Simulation summary

Within r2SCAN+rVV10, SrCdBi2 (I4/mmm) is found to have a partial DOS of Sr 4d states at E_F per eV and Sr atom of 0.20, a partial DOS of Cd 4d states at E_F per eV and Cd atom of 0.002, a partial DOS of Bi 6s states at E_F per eV and Bi atom of 0.013 and a partial DOS of Bi 6p states at E_F per eV and Bi atom of 0.26.